Computed values

the (100) orthorhombic Al5P2As3 surface (Imm2, no. 44) (7.9 Å thick film) was studied in HSE06@PBE, where its ionization energy equals 5.96 eV.
tetragonal MnNiZn2 (P4/mmm, no. 123) was studied in PBE, where its theoretical Eg equals 0.00 eV.
tetragonal TaWMo10 (I4/mmm, no. 139) was studied in PET-OMAD-S (machine-learned potential), where its ΔEf equals -0.04 eV atom⁻¹.
the (001) monoclinic ScAlO3 surface (C2/m, no. 12) (19.2 Å thick film) was studied in RPBE, where its theoretical smallest valence-to-conduction band gap at the same k-point equals 4.008 eV.
Within r²SCAN, a neutral Li vacancy (V(Li)) in tetragonal LiTiO2 (I4_1/amd, no. 141) (supercell of 32 atoms) is found to have a D(E) averaged from about 0.4 eV below to about 0.4 eV above EF of 0.350 states/eV per atom.
Within PBEsol, a (110)-oriented surface of metacinnabar (HgS) (12.5 Å thick film) is found to have a surface energy per unit area of 0.23 J/m².
Within LDA, O on the N site (O(N)) (next to 1 Al, 2 Ga and 1 Sc) in monoclinic ScGaAl2N4 (Pm, no. 6) (+1.6% biaxial strain in the (001) plane ({10-10} of the parent hexagonal lattice), 12.5% O doping) (remark: doubtful) is found to have a total spin moment ms of the cell of 0.000 μ_B and a maximum site-projected spin moment of 0.000 μ_B.
A freestanding sheet of trigonal InGaSSe (P3m1, no. 156) (4-layer) was studied in r2SCAN+D3(BJ) (remark: doubtful), where its electron affinity χ equals 5.24 eV.